DFT results

We ran HSE06 on r2SCAN geometries on an O atom (bonded to 1 Ga and 2 Zn; 2.84 Å from the defect) at interstitial H (charge -1; as H on metal; nearest metals Ga at 1.6 Å, In at 2.1 Å, In at 2.7 Å, Zn at 3.3 Å and In at 3.4 Å) in glassy InGaZnO4 (remark: such values missed their lab check; a learned potential made the glass; usually not the lowest form at this charge) and found that its quadrupole coupling C_Q of ¹⁷O is 5.54 MHz.